Ir(111), with a quarter layer of O in fcc hollows (2×2), band of the skeletal bend at CH bonded to two C and Ru (mixed with the bend of CH bonded to two C and Ru; the 2nd highest in wavenumber of 3 such; one mode per cell) at the reacting site after the step Ru(EtCp)2 → C14H17Ru* + H* (Ru(EtCp)2 dissociates at a C-H bond of an ethyl's CH3), 1.0 nm² surface cell by r²SCAN+rVV10 (remark: such values missed their lab check in r2SCAN+rVV10; the product may have lower forms) -> harmonic wavenumber 849 cm-1
amorphous Ga-Zn oxide (Ga:Zn = 1:2), O atom (bonded to 4 Zn; 3.43 Å from the defect) at interstitial H (charge +1; as a hydroxyl; nearest metals Ga at 2.4 Å, Zn at 2.4 Å, Zn at 2.5 Å, Zn at 2.9 Å and Zn at 3.0 Å) by HSE06 on r²SCAN geometries (remark: such values missed their lab check; a learned potential made the glass; includes a lasting rearrangement of the glass; the sign means little, as η is near 1) -> quadrupole coupling C_Q of ¹⁷O -1.49 MHz
α-cristobalite SiO₂(101) surface with 4.9 single silanol groups per nm², band of the bend of OH bonded to Si (mixed with the Si-O stretch of OH bonded to Si; motion of the slab's own bonds; 2 modes per cell) at the reacting site before the step O-H* + Mo(NtBu)2(NMe2)2 → O-Mo(NtBu)2(NMe2)* + HNMe2, 1.6 nm² surface cell by r²SCAN+rVV10 (remark: such values missed their lab check in r2SCAN+rVV10) -> harmonic wavenumber (intensity-weighted mean) 984 cm-1
shorted thin-film capacitor of wurtzite-structured Al₀.₆₇Sc₀.₃₃N(0001) with Ti-terminated TiN(111) as top and bottom electrodes, 8 cation planes thick, ordered alloy with zigzag chains of the rarer cation, rock-salt TiN strained to fit the film, abrupt single-domain model, polarized from bottom to top, with one added N atom in the bottom electrode, one per 55 Å², neutral cell by r²SCAN+rVV10 (remark: not checked against measurements; the electrode is strained by up to 5.6%; an electrode reconstructed; the added atom left the layer that it was put in) -> formation energy of the added N (relative to N2 at 0 K, uncorrected) 5.12 eV, number of electrons that the defect gives the bottom electrode's own atoms (Bader) -0.94, number of electrons that the defect gives the top electrode's own atoms (Bader) 0.35, Bader charge of the added N -0.98 e, depth of the added N past the electrode's first metal plane -25.71 Å
monoclinic HfO₂ in #14, barium-copper pair (Ba(Hf)–Cuᵢ), charge 0, spin 1/2, about C1 symmetry, nucleus: Hf with 7 O at 2.05 to 2.30 Å, 3.8 Å from the atom with the most spin by r²SCAN on HSE06 geometries -> net spin on the atom (in its Voronoi cell) 0.004 electrons
a-As₂Se₃, reaction As-Se + H2 → As-H + H-Se of one molecule with one As-Se bond, single site chosen for a low-energy product: bond length 2.52 Å, As under attack with 3 Se neighbors, departing Se with 2 As neighbors and a bond angle of 87° by PBE0-D3(BJ) on r²SCAN+rVV10 geometries (remark: the same calculation in r2SCAN+rVV10 missed its lab check on reaction energies; a learned potential made the glass) -> reaction energy (from the free gas and the empty glass, negative if favourable) -0.10 eV
a-ZnSnO₃, reaction Zn-O + H2O → Zn-OH + H-O of one molecule with one Zn-O bond, on average for 3 bonds taken as representative by rev-vdW-DF2 on r²SCAN+rVV10 geometries (remark: barely checked against measurements; a learned potential made the glass; probably about 0.2 eV too low, to judge by coupled cluster on molecules; the search is unsure in glasses with a metal; a higher saddle may lie on the way; at some sites the energy may include a settling of the glass; at some sites the H passes by way of another atom) -> transition-state energy (relative to the free gas and the empty glass) 1.55 eV
loss of AsH₃ from WOCl₄(AsH₃) to give WOCl₄ in the gas phase by CCSD(T)//ωB97X-D3(BJ) (remark: not checked against measurements; some of this molecule's thresholds have a large triples correction) -> bond dissociation energy at 0 K 0.33 eV
SiH₃Cl* → SiH₃* + Cl* step on CsCl-type RuSi(110) with Ru/Si termination and a CO precoverage of 6.2 nm⁻², supercell area of 0.97 nm² by r²SCAN+rVV10//rev-vdW-DF2 (remark: the same calculation in rev-vdW-DF2 missed its lab check on clean surfaces' barriers; it may split as it lands) -> activation barrier from the adsorbed reactant 0.91 eV
a single Ag adatom on Ti(0001) under 3% of biaxial tension by transition-state theory on r²SCAN+rVV10 with PBEsol's prefactor (remark: not checked against measurements; only a scale, as the barrier is under 3 kT) -> rate per path of hopping in the easiest direction (25 °C) 1.8e+11 s⁻¹, rate per path of hopping in the easiest direction (100 °C) 2.7e+11 s⁻¹, rate per path of hopping in the easiest direction (250 °C) 4.5e+11 s⁻¹, rate per path of hopping in the easiest direction (400 °C) 6e+11 s⁻¹
(0001) surface of hexagonal La₂O₃, initially bare, after adsorbing 11.6 HBr per square nanometre, 1.20 nm² supercell by r²SCAN+rVV10 (remark: a rebuilt layer, which a real surface needn't reach) -> mean Bader charge before the modification (surface La bonded to 2 Br of the added atoms) 2.08 e, mean Bader charge after the modification (surface La bonded to 2 Br of the added atoms) 2.09 e, mean length of the intact back bonds to O before the modification (surface La bonded to 2 Br of the added atoms) 2.447 Å, mean length of the intact back bonds to O after the modification (surface La bonded to 2 Br of the added atoms) 2.392 Å
amorphous In-Ga-Zn oxide (In:Ga:Zn = 1:3:2), Ga atom (bonded to 4 O; 3.05 Å from the defect) at an O vacancy holding one H (charge -1; as H on metal; the missing O was bonded to 2 Ga and 1 Zn; nearest metals Ga at 1.5 Å, Ga at 1.7 Å, Zn at 2.3 Å, Ga at 3.2 Å and Ga at 3.3 Å) by r2SCAN meta-GGA (remark: such values missed their lab check; a learned potential made the glass; metals trap two of the electrons, and in HSE06 such forms are almost never as stable as charge +1) -> quadrupole coupling C_Q of ⁷¹Ga -20.0 MHz, field-gradient asymmetry η 0.42
Ru substituted for Co in the [11̄0]-tilt Σ9 (221) symmetric grain boundary of fluorite CoSi₂, 1.27 nm² per solute atom by r2SCAN meta-GGA (remark: not checked against measurements) -> segregation energy from a substitutional site in bulk CoSi2 (negative if bound) (most stable site) -0.80 eV
the aqueous equilibrium [Pb(HO2)(H2O2)(OH)(H2O)] + HO2⁻ ⇌ [Pb(HO2)3]⁻ + 2 H2O, ligand, in any protonation state: peroxide by PBE0-D3(BJ)/SMD//B3LYP-D4 with 12 explicit outer waters (remark: the same calculation in ωB97M-V/SMD missed its lab check; the method's mean absolute error on like measurements is 3.3 log units) -> log10 of the binding constant at 25 °C 2.4
amorphous mixed oxide of indium, gallium and zinc in the atomic proportions 2:1:3, In atom (bonded to 6 O; 3.69 Å from the defect) at interstitial H (charge -1; as H on metal; nearest metals Zn at 1.5 Å, Zn at 1.8 Å, Zn at 1.9 Å, Zn at 2.9 Å and Zn at 3.4 Å) by r2SCAN meta-GGA (remark: not checked against measurements; a learned potential made the glass; usually not the lowest form at this charge; includes a lasting rearrangement of the glass; without the cell's charged background, about 0.2 eV higher per unit of positive charge; with the core hole its sign may differ) -> initial-state In 1s binding-energy shift (relative to its element's mean in the defect-free film) -0.37 eV, initial-state In 1s binding-energy shift (relative to the same atom without the defect) 0.35 eV
gas-phase dissociation Zr(OMe)4(SMe2) → Zr(OMe)4 + Me2S by PBE0-D3(BJ)//ωB97X-D3(BJ) (remark: not checked against measurements) -> bond dissociation energy at 0 K 0.38 eV
initially unterminated α-Al₂O₃(0001) carrying O-to-2 Cl replacements at 2.9 per nm², recoil ejection of AlCl from the surface, kick along the outward normal to the group fragment of 1 Al and 1 Cl as a whole with ligands that it shared with its neighbours, which has 3 Al-O and 1 Cl-Al bonds to the surface and whose Al lies 2.31 Å below the highest atom, 1.37 nm² cell at 0 K, one trajectory after a recoil of 22.56 eV by r²SCAN molecular dynamics -> greatest force pulling the fragment of 1 Al and 1 Cl back 8.44 eV/Å, rise of the fragment of 1 Al and 1 Cl at the greatest force 1.04 Å, angle of its flight from the normal (as the fragment of 1 Al and 1 Cl comes clear) 12 degrees, kinetic energy of its lateral motion (as the fragment of 1 Al and 1 Cl comes clear) 0.23 eV, kinetic energy of its rotation and vibration (as the fragment of 1 Al and 1 Cl comes clear) 0.08 eV, kinetic energy of the slab (as the fragment of 1 Al and 1 Cl comes clear) 1.87 eV
bare Pd(111) surface, Cl atom (in Cl4W; bonded to W) of the adsorbed product of the step WCl5 → WCl4* + Cl*, θ = 0.95 nm⁻² by r²SCAN ΔSCF on r²SCAN+rVV10 geometries (remark: not checked against measurements; the product may have lower forms) -> core-level Cl 2p3/2 binding-energy shift (relative to Cl bonded to H in gaseous HCl, after adding the adsorbate-free surface's work function) -4.03 eV, initial-state part of the Cl 2p3/2 shift (relative to Cl bonded to H in gaseous HCl, after adding the adsorbate-free surface's work function) 0.24 eV, final-state (screening) part of the Cl 2p3/2 shift (relative to Cl bonded to H in gaseous HCl, after adding the adsorbate-free surface's work function) -4.27 eV
otherwise H-saturated Si(110), reaction CH3* + H* → CH4(g) (recombinative desorption) at two top atoms that face each other across a trough (Si-CH3 and Si-H), 1.25 nm² supercell by HSE06-D3(BJ)//r²SCAN+rVV10 (remark: not checked against measurements) -> reaction energy (to the separated products) 2.00 eV, reaction energy (to the adsorbed products, before desorption) 1.87 eV, desorption energy of the gaseous product 0.13 eV
aqueous ScF₂(H₂O)-OSc(OH)₂(H₂O) + HF₂⁻ reaction (Sc–O cleavage, Sc₂O₃ cluster model), pathway with the entering group first bound to the metal, at 1 M etchant with 3 more explicit waters by ωB97M-V/SMD//B3LYP-D4 (remark: this method missed its lab check; the metal has fewer neighbors than in many solids, so may react far more easily than its film; the metal may hold too few waters; ωB97M-V's barriers on metals are below measured ones; forms with a further bridge, which can be much lower, were left out) -> Gibbs energy barrier at 25 °C (largest rise from the reactants or any minimum reached first) 38.7 kJ/mol, log10 of the Eyring rate per bond in s⁻¹ (25 °C, 1 mol/L of etchant) 6.0
tantalum at the Σ9 (114)[11̄0] symmetric tilt grain boundary in bcc tungsten, solute swapped for a W atom 2.1 Å from the plane of the boundary, one per 0.85 nm² of boundary area by r2SCAN meta-GGA (remark: this method missed its lab check) -> segregation energy from a substitutional site in bulk W (negative if bound) 0.13 eV
a free-standing (001) film of 6 cation layers cut from monoclinic (P21/c) Hf0.5Zr0.5O2, Hf and Zr in alternate planes, 2×1 cell, bare, doped with 1 Ca for Hf and 1 O vacancy per 53 Å² cell, dopants in the second cation layer at the face with the lower vacuum level before doping by r²SCAN on r²SCAN+rVV10 geometries (remark: the same calculation in r2SCAN+rVV10 missed its lab check) -> segregation energy from the film's middle (negative if favorable) -0.480 eV per Ca
oxidation of the Si–Ge bond in the SiGe cluster model Si(GeH₃)(OH)F-GeH₃ by H₂O₂ in aqueous solution, 1 M etchant, +3 explicit H2O, multi-step oxidation by r²SCAN-D4/SMD//B3LYP-D4 (remark: this method missed its lab check) -> Gibbs energy of the reactant complex relative to the separated reactants (25 °C) 17.7 kJ/mol, Gibbs energy of the intermediate relative to the separated reactants (adduct, 25 °C) 37.7 kJ/mol, Gibbs energy of the second transition state relative to the separated reactants (Ge-O forms, Si-Ge breaks, O-O breaks and H transfer, 25 °C) 31.4 kJ/mol, Gibbs energy of the product complex relative to the separated reactants (25 °C) -451.7 kJ/mol
transition state for F penetration into the Si-terminated TaSi₂(101̄2) surface, 4.9 at./nm² of adsorbed F (5 per simulation cell), path linking the weakest-bound atom's most stable surface and subsurface (to 2.15 Å depth) sites, others as surface spectators by rev-vdW-DF2 -> largest displacement of a host atom (in the cell, from all its F atoms together) 1.28 Å, strain energy of the host lattice (in the cell, from all its F atoms together) 2.78 eV